Computed values

| compound | symmetry | method | ΔHf [eV/atom] |
|---|---|---|---|
| LaCu2As2 | P-3m1 | MACE-MPA-0 (machine-learned potential) | -0.63 |